Computed values

PBE0-D3(BJ) gives gaseous W(O)HF3 a dipole moment of 0.58 D, a HOMO energy of -10.20 eV, a theoretical HOMO-LUMO gap of 6.39 eV, a zero-point energy of 48.0 kJ/mol, a standard entropy at 298 K of 335 J/(mol K) and a harmonic wavenumber of the strongest infrared band of 698 cm-1. PBE0-D3(BJ) predicts that gaseous Ir(tfac)3 (tfac: trifluoroacetylacetonato) has a dipole moment of 3.86 D, a HOMO energy of -6.62 eV, a theoretical HOMO-LUMO gap of 4.51 eV, a zero-point energy of 719.4 kJ/mol, a standard entropy at 298 K of 818 J/(mol K) and a harmonic wavenumber of the strongest infrared band of 1659 cm-1. scalar-relativistic r2SCAN gives the C–Al pair (neutral atoms, isolated) (lowest electronic state located, positive if the negative end points away from Al) a dipole moment (0.07 Å apart) of 5.03 D, a dipole moment (0.1 Å apart) of 6.02 D, a dipole moment (0.125 Å apart) of 5.02 D, a dipole moment (0.15 Å apart) of 0.49 D, a dipole moment (0.2 Å apart) of -1.41 D and a dipole moment (0.25 Å apart) of -2.19 D. ωB97X-D3(BJ) predicts that gaseous Ti(CH3CH(CH3)O)I3 has a dipole moment of 4.00 D. scalar-relativistic r2SCAN predicts that the Ne–Xe pair (neutral atoms, isolated) (lowest electronic state located, positive if the negative end points away from Xe) has a dipole moment (0.2 Å apart) of 3.60 D, a dipole moment (0.25 Å apart) of 2.38 D, a dipole moment (0.3 Å apart) of 2.68 D, a dipole moment (0.35 Å apart) of 1.25 D, a dipole moment (0.4 Å apart) of -1.32 D and a dipole moment (0.45 Å apart) of -1.04 D. ωB97M-V without VV10//ωB97X-D3(BJ) gives gaseous AlFCl2 (name: dichlorofluoroaluminium) a dipole moment of 0.48 D. ωB97M-V without VV10//ωB97X-D3(BJ) predicts that gaseous WH2Cl4 (name: tetrachlorodihydridotungsten) has a dipole moment of 0.14 D. PBE0-D3(BJ) predicts that gaseous InMe2(StBu) has a dipole moment of 1.96 D, a HOMO energy of -6.52 eV, a theoretical HOMO-LUMO gap of 5.65 eV, a zero-point energy of 510.3 kJ/mol, a standard entropy at 298 K of 491 J/(mol K) and a harmonic wavenumber of the strongest infrared band of 745 cm-1.